Computed values

free-standing wurtzite (P6_3mc) AlN(0001) slab with 7 cation layers, 2×2 cell, with 3 × (OH⁻ added on the positive face and H⁺ added on the negative face), doped with 1 Sc for Al per 33 Å² cell, dopants in the middle layers by r2SCAN+rVV10 (remark: not checked against measurements) -> average effective coordination number of Sc 4.0, average Sc–ligand distance in the first coordination shell 2.024 Å, average Bader charge of Sc 1.85 e, mean per-bond change in bond vector at large distances from the dopants 0.01 Å